Computed values

Ag2CdSiS2Se2 [C2, #5], +1.6% biaxial strain in the (001) plane / HSE06 / calculated lowest direct band-gap energy E_dir: 1.880 eV / median of the optical transition energies: 6.494 eV
Hg2SiSe4 [I-42m, #121] / PBEsol / m_e*: 0.11 m0